DFT results

According to r2SCANh, LiCa3GdPd11O16 (Cm) (remark: the magnetic order is undecided) has a magnetic moment of 0.22 μB per atom. According to the study of a defect (r2SCAN, against HSE06's band edges), Agᵢ in CF-type Al₂CaO₄ has a mid-gap defect formation energy in the most favourable chemical-potential limit of 8.80 eV and a mid-gap formation enthalpy ΔHf of the Ag interstitial (Δμ_Ag = 0 relative to the element) of 8.80 eV. At the r²SCAN level, Hf₂N₆Sr₅ (C2/m, #12) shows a volume of 19.8 Å^3/atom. At the r²SCAN level, CdCu₄Zr (F-43m, #216) shows a calculated bandgap of 0.00 eV. According to r²SCAN, the (0001) surface of Ir2Cu3 (P-3m1) (slab: large) has an oxygen adsorption energy calculated with the r²SCAN functional of 0.30 eV, a CO adsorption energy using the regularized-restored SCAN (r²SCAN) functional of -1.04 eV and an atomic oxygen adsorption energy minus CO adsorption energy from the r²SCAN meta-GGA of 1.34 eV. According to HSE, GaHfOSe₂ (R3m, #160) has a calculated bandgap of 2.13 eV. According to r2SCAN+rVV10, La₂Te₃ (Fddd, #70) has a volume of 40.9 Å^3/atom. According to r2SCAN+rVV10, SSiTe (I2₁2₁2₁, #24) has a calculated bandgap of 1.37 eV. According to r²SCAN, Sc2Nb2C3 (R-3m) has a volume of 13.6 Å^3/atom. According to r2SCAN (on a learned potential's structures, which DFT didn't relax again where its forces were small, with any size correction from that potential's own relaxations), Gd₂GeMgO₆ (P2₁/c, #14) (ion: Cu, by: interstitial, directions: 1) has a diffusion barrier of interstitial copper along the most favourable path of 0.66 eV. At the r2SCAN+rVV10 level, Ba₄Bi₄Ti (P4₂/nmc, #137) shows a magnetic moment of 0.00 μB per atom. According to r²SCAN, AlLaO₆SrTi (F-43m, #216) has a ρ of 5.82 g/cm³, a formation energy with respect to competing phases of 12 meV/atom and an energy of cohesion of 6.62 eV per atom.